DFT results

[r²SCAN] rutile titanium dioxide, Zr(Ti) (remark: this charge state isn't settled): net atomic charge of Zr from Bader analysis, defect charge state +2 = 2.70 e